Crystal  System  Functional  Remark  log10 of the reaction rate per free site in s⁻¹ from the gas phase at 1 Torr and 25 °C  log10 of the reaction rate per free site in s⁻¹ from the gas phase at 1 Torr and 250 °C  log10 of the reaction rate per free site in s⁻¹ from the gas phase at 1 Torr and 600 °C  Common logarithm of the rate coefficient in s⁻¹ for crossing the barrier from the adsorbed state at 25 °C  Common logarithm of the rate coefficient in s⁻¹ for crossing the barrier from the adsorbed state at 250 °C  Common logarithm of the rate coefficient in s⁻¹ for crossing the barrier from the adsorbed state at 600 °C
α-cristobalite SiO2(101) with 4.9 single silanols per nm²  etch step (*O)3SiF + H2O(g) → (*O)2SiF(OH) + *OH (H2O breaking the Si-O back bond; biaxially strained by +4%), 1.76 nm² cell  transition-state theory on r²SCAN+rVV10  this method missed its lab check on barriers; a higher saddle may lie on the way; the reference surface relaxed to a lower form  -11.3  -5.6  -2.4  -11.1  -1.0  4.3